First-principles data

formula & theory & remark & log10 of the rate constant in cm³ molecule⁻¹ s⁻¹ (100 °C, high-pressure limit) & log10 of the rate constant in cm³ molecule⁻¹ s⁻¹ (200 °C, high-pressure limit) & log10 of the rate constant in cm³ molecule⁻¹ s⁻¹ (300 °C, high-pressure limit) & log10 of the rate constant in cm³ molecule⁻¹ s⁻¹ (400 °C, high-pressure limit) \\
\hline
ligand redistribution SiH2I2(g) + BCl3(g) → SiHClI2(g) + BHCl2(g) & transition-state theory with Eckart tunneling on CCSD(T)//ωB97X-D3(BJ) & not checked against measurements; its basis overbinds saddles with such heavy atoms, so the barrier is probably too low & -28.6 & -25.7 & -23.8 & -22.5 \\